Calculated properties

With transition-state theory on rev-vdW-DF2//r2SCAN+rVV10, we obtain for the reaction Ru(tmm)(CO)3 → Ru(tmm)(CO)2* + CO (Ru(tmm)(CO)3 = tricarbonyl(trimethylenemethane)ruthenium) at a full inhibitor layer of butanoic acid (bound by nPrCOOH + OH* → C4H7O2* + H2O; 3.4 per nm²) on a-SiO2 with a surface OH coverage of 4.1 per nm² (supercell area 1.45 nm², p_gas = 10 Pa) (remark: not checked against measurements; an unconfirmed saddle; one patch of a glass that a learned potential made; the slab has a lower form; with estimated vibrations) an Arrhenius activation energy of the surface reaction starting from the adsorbed state at 250 °C of 2.05 eV, a log10[k(250 °C)/s⁻¹] for the adsorbed precursor state reacting of -7.8, a log10 of the reverse rate constant in s⁻¹ at 250 °C of 12.0 and a log10 of the reaction probability at 250 °C of -20.4.